Computed values

According to r²SCAN+rVV10, Tl3La2AcSe6 in C2/m has an Ac 6d electron count per atom (filled states) of 1.8, an Ac 5f electron count per atom (filled states) of 0.5, an occupied Ac 5f band centre relative to the VBM of -2.80 eV, a Se 4p electron count per atom (filled states) of 4.6 and an occupied Se 4p band centre relative to the VBM of -2.02 eV.